Simulation summary

The reaction O-H* + O-HfCl3* → (O)2HfCl2* + HCl (later ligand exchange; following O-H* + HfCl4 → O-HfCl3* + HCl; the grafted Hf is bonded to two O and one OH of the surface) on hydroxylated m-HfO₂(-111) with 2.3 terminal and 2.3 bridging OH groups per nm² (cell cross-section 1.31 nm² parallel to the surface) was studied in ωB97M-V//r2SCAN+rVV10 (remark: r2SCAN+rVV10 missed its lab check on barriers), where its forward activation energy equals 1.66 eV, its activation energy of the reverse reaction starting from the adsorbed products equals 0.03 eV and its effective energy barrier including the desorption step (largest climb from any state to any later state) equals 2.19 eV. An In atom (neighbours O at 2.10, 2.12, 2.14, 2.16, 2.20 and 2.49 Å; nearest metal Ga at 3.34 Å; 2.63 Å from the defect) at interstitial H (charge +1; as a hydroxyl; nearest metals Zn at 2.4 Å, Zn at 2.5 Å, In at 2.6 Å, In at 2.8 Å and Ga at 3.3 Å) in a-InGaZnO₄ (cooling rate 3 K/ps) was studied in r²SCAN (remark: such values missed their lab check, which had only other elements; a learned potential made the glass), where its quadrupole coupling constant C_Q of ¹¹⁵In equals 259 MHz and its asymmetry parameter of the nuclear quadrupole interaction equals 0.41. the gas-phase ion-pair formation e⁻ + Ga(NMe2)3 → Ga(NMe2)2⁺ + NMe2⁻ + e⁻ was studied in PBE0-D3(BJ)//ωB97X-D3(BJ) (remark: not checked against measurements), where its thermochemical reaction threshold ΔE(0 K) equals 8.83 eV. Within B2GP-PLYP-D3(BJ)//ωB97X-D3(BJ), the Cr + OH dissociation channel of the isolated Cr(OH) molecule (remark: not checked against measurements) is found to have a bond dissociation energy at 0 K of 3.54 eV. Within r2SCAN-D4/SMD//B3LYP-D4, the aqueous cleavage of the Y-O bond of YCl2(H2O)-OY(OH)2(H2O) (a cluster model of Y2O3) by HCl (3 further explicit waters, etchant at 1 mol/L, its parts already together, a path on which the metal first binds the new group) (remark: this method missed its lab check; the metal has fewer neighbors than in many solids, so may react far more easily than its film; the metal may hold too few waters; ωB97M-V's barriers on metals are below measured ones; forms with a further bridge, which can be much lower, were left out) is found to have a Gibbs free energy barrier at 25 °C (largest rise from the reactants or any preceding minimum) of 62.5 kJ/mol and a per-bond log10 TST rate (rate in s⁻¹) for 1 M preassociated etchant at T = 25 °C of 1.9. Within PBEsol on rescaled r2SCAN geometries, a suspended (110)-oriented film, 1.78 nm in thickness, of molybdenum [Im-3m, no. 229] (8 monolayers, 300 K, transport along [001]) (remark: not checked against measurements) is found to have a ballistic Landauer conductance per unit width at μ − E_F = -0.2 eV of 31.6 G₀/nm, a ballistic Landauer conductance per unit width at μ − E_F = -0.1 eV of 31.7 G₀/nm, a ballistic Landauer conductance per unit width at μ − E_F = +0.1 eV of 33.0 G₀/nm and a ballistic Landauer conductance per unit width at μ − E_F = +0.2 eV of 34.6 G₀/nm. monoclinic P21/c HfO₂ with 9.38% cation-site Be doping and 4.69% of O sites vacant for charge compensation (zero external stress, random alloy modelled by one Hf₂₉Be₃O₆₁ SQS) was studied in r²SCAN (remark: not checked against measurements), where its minimum pseudocubic lattice parameter equals 5.119 Å, its b_pc (a_pc ≤ b_pc ≤ c_pc) equals 5.149 Å and its long-axis lattice parameter of the pseudocubic cell equals 5.300 Å. O₂ as a molecular interstitial in an amorphous oxide with cation composition In:Zn = 2:1 (at a site beside a void where it rests at charge 0 as a triplet O2 molecule, with O bonded to Zn at 2.20 Å, and O bonded to Zn at 2.22 Å, Fermi level at the conduction band minimum, against O2 gas) was studied in HISS (remark: a learned potential made the glass; not checked against measurements, and a related check on crystals missed; without dispersion; one site in one model), where its defect formation energy, q = 0 equals 1.44 eV and its defect formation energy, q = -2 equals -1.18 eV. Within rev-vdW-DF2, the sublimation of 2 mol of solid InBr₃ to 1 mol of gaseous In₂Br₆ (C2/m, layered, Z(primitive) = 2) (remark: this method missed its lab check on differences between like compounds; probably too high, as the crystal has no thermal expansion or disorder; the volume may be wrong, to judge by measurements) is found to have a Δ_subS at 298 K and 1 bar of 254 J/(mol K). Within LAK + Landauer transport, the [1-210](10-16) symmetric tilt GB (tilt axis, then GB plane) in hcp Os (remark: the same calculation in r2SCAN missed its lab check) is found to have a RA product of 1.04 fΩ m², a mean probability of electron backscattering at the interface of 60.1 % and a Landauer conductance per unit area of 0.5772 ×10¹⁵ S/m². The etch step (*O)SiF3 + PF5(g) → *OPF4 + SiF4(g) (PF5 breaking the last Si-O back bond; once the site has reacted with 1 HF) on α-quartz SiO₂(0001) surface with 9.7 geminal OH groups per nm² (computational cell spanning 1.44 nm² in the surface plane) was studied in r2SCAN+rVV10 (remark: not checked against measurements; includes a rearrangement after desorption; other bonds change too), where its desorption energy of the gas-phase product equals -1.73 eV. Feᵢ in 4H-silicon carbide (polytype 4H, charge state 0, unpaired electrons: 2, defect conc. 1E20/cm³, directional avg.) was studied in r2SCAN + T-matrix and Boltzmann transport (remark: this method missed its lab check; leaves out scattering by the defect's spin or reorientation; rough, as an atom is too loosely held to be harmonic), where its phonon thermal conductivity at 200 K equals 235 W/mK, its phonon thermal conductivity at 400 K equals 111 W/mK and its phonon thermal conductivity at 600 K equals 78.1 W/mK. Within LAK on r2SCAN geometries, an O atom (bonded to 1 In and 2 Ga at 1.82 to 2.14 Å) (the higher in coupling of 2 such) in amorphous In-Ga-Zn oxide (In:Ga:Zn = 1:3:2) (defect-free, quenched sample 4) (remark: such values missed their lab check; a learned potential made the glass) is found to have a nuclear quadrupole coupling constant C_Q of ¹⁷O of 4.77 MHz. A surface Cu atom (bonded to 9 Cu, and to Si of the adsorbate; 0.1 Å above the adsorbate-free surface's top heavy atom) beside reacted Si2Cl6 (split into Cl5Si2 (on Cu) and Cl (on Cu)) on bare (111)-oriented copper surface (at a coverage of 1.14/nm²) was studied in RPBE ΔSCF on r2SCAN+rVV10 geometries (remark: its lab check passed, but had no case like this; other products may be lower), where its Cu 2p3/2 binding energy (referenced to the Fermi level, calibrated to one measured line) equals 932.64 eV and its Cu 2p3/2 chemical shift referenced to the substrate's own Cu 2p3/2 line equals -0.17 eV. The reaction HfCl4 → HfCl3* + Cl* on adsorbate-free (111) surface of CoSi₂ whose outermost trilayer is Si-Co-Si (cell footprint 1.10 nm²) was studied in r2SCAN+rVV10 (remark: this method missed its lab check on barriers; a higher saddle may lie on the way; an unconfirmed saddle), where its E_a from the adsorbed state equals 0.06 eV and its saddle-point energy relative to the isolated reactants equals -1.09 eV. Sr-doped polar orthorhombic ZrO₂ (Pca2₁) with Sr on 6.25% of cation sites and charge-compensating vacancies on 3.12% of O sites (zero external stress, random alloy modelled by one Zr₃₀Sr₂O₆₂ SQS) was studied in PBEsol, where its mean static relative permittivity at constant strain equals 26.8, its static relative permittivity ε_r along the long axis a at constant strain equals 23.4, its strain-clamped static dielectric constant ε_bb equals 27.5 and its ε_33^S (static, polar axis c) equals 29.6.